Simulation summary

Formula & Symmetry & Functional & Result \\
\hline
monoclinic CoB₂O₄ (cobalt metaborate) & C2/c & r²SCAN+U & largest local spin moment inside an integration sphere 2.62 μ_B \\
GdYZn2As2O2 & P4mm & r2SCAN & largest local spin moment inside an integration sphere 6.85 μ_B \\
Gd2CdSe4 & Fd-3m & r²SCAN+rVV10 & largest local spin moment inside an integration sphere 6.98 μ_B; average spin splitting in the highest 1 eV of occupied states 0.022 eV; mean spin-splitting energy over the first 1 eV of the unoccupied bands 0.035 eV; total energy of the lowest non-AM ordering minus that of the lowest AM ordering -0.1 meV per magnetic atom \\
GdGaO3 & Pnma & r2SCAN & largest local spin moment inside an integration sphere 6.86 μ_B; total energy of the lowest non-AM ordering minus that of the lowest AM ordering -0.6 meV per magnetic atom \\
monoclinic Ni₂MnSe₃ & P2₁/m & r²SCAN+rVV10 & largest local spin moment inside an integration sphere 3.67 μ_B \\
rhombohedral KRhF₆ & R3̄ & r2SCAN & largest local spin moment inside an integration sphere 1.00 μ_B \\
monoclinic HgInVCl₆ & C2 & r²SCAN+U+rVV10 & largest local spin moment inside an integration sphere 1.76 μ_B \\
triclinic BiCoF₆ & P1̄ & r²SCAN+U & largest local spin moment inside an integration sphere 3.15 μ_B \\
monoclinic RbMnW₂O₈ & C2/m & r²SCAN+U & largest local spin moment inside an integration sphere 3.31 μ_B \\
orthorhombic HgVS₂ & Pmc2₁ & r2SCAN & largest local spin moment inside an integration sphere 0.91 μ_B; total energy of the lowest non-AM ordering minus that of the lowest AM ordering -40 meV per magnetic atom \\
hexagonal Ca₂V₃O₈ & P6₃ & r²SCAN+U & largest local spin moment inside an integration sphere 0.76 μ_B; total energy of the lowest non-AM ordering minus that of the lowest AM ordering -2.1 meV per magnetic atom \\
tetragonal TaCoAu₂ & P4mm & r2SCAN & largest local spin moment inside an integration sphere 1.79 μ_B \\
triclinic SrCo(CO₃)₂ & P1̄ & r²SCAN+U & largest local spin moment inside an integration sphere 2.65 μ_B \\
Cs5V2S6 & C2/c & r²SCAN+rVV10 & largest local spin moment inside an integration sphere 1.19 μ_B; average spin splitting in the highest 1 eV of occupied states 0.007 eV; mean spin-splitting energy over the first 1 eV of the unoccupied bands 0.010 eV; total energy of the lowest non-AM ordering minus that of the lowest AM ordering -0.3 meV per magnetic atom \\
triclinic AgNi(SO₄)F & P1̄ & r²SCAN+U & largest local spin moment inside an integration sphere 1.72 μ_B \\
BaRhNbO6 & C2 & r2SCAN & largest local spin moment inside an integration sphere 0.86 μ_B \\
tetragonal Mo₅Cr₄ & I4/mmm & r2SCAN & largest local spin moment inside an integration sphere 2.20 μ_B; total energy of the lowest non-AM ordering minus that of the lowest AM ordering -117 meV per magnetic atom \\
monoclinic RbKFe₂I₈ & C2/m & r²SCAN+U+rVV10 & largest local spin moment inside an integration sphere 3.83 μ_B \\
triclinic Fe₂Cr₃O₁₂ & P1̄ & r²SCAN+U & largest local spin moment inside an integration sphere 3.94 μ_B \\
CsCoUSe3 & P21/m & r²SCAN+rVV10 & largest local spin moment inside an integration sphere 2.18 μ_B \\
tetragonal Zr₄TiZn₃ & P4/mmm & r2SCAN & largest local spin moment inside an integration sphere 1.37 μ_B \\
triclinic AmSe₂I₂ & P1̄ & r²SCAN+rVV10 & largest local spin moment inside an integration sphere 5.96 μ_B \\
triclinic CoTi₅Se₁₀ & P1̄ & r2SCAN & largest local spin moment inside an integration sphere 1.87 μ_B \\
tetragonal Fe₂MnSn & I4mm & r2SCAN & largest local spin moment inside an integration sphere 3.73 μ_B \\